Calculated properties

Within vdW-DF3-opt2, Ag1 K2 O4 Sb1 in I-4 (+1% biaxial strain in the (001) plane) is found to have a ΔE vs. the undeformed cell of 0.761 meV per atom and a mean biaxial stress (tension positive) of 0.812 GPa.